DFT results

Compound & Theory & d$_{min}$(Ta–N), adsorbate Ta to surface N [Å] & Minimum Ta-Ta bond length between adsorbate and surface [Å] & d$_{min}$(C–Ta), adsorbate C to surface Ta [Å] & d$_{min}$(N–Ta), adsorbate N to surface Ta [Å] & Longest Ta–C bond in the adsorbed species [Å] & Maximum C–C bond distance in the adsorbate [Å] \\
\hline
Ta(NH2)Cp adsorbed on N-terminated ε-TaN(10-11) & rev-vdW-DF2 & 2.07 & 2.82 & 2.65 & 2.27 & 2.42 & 1.46 \\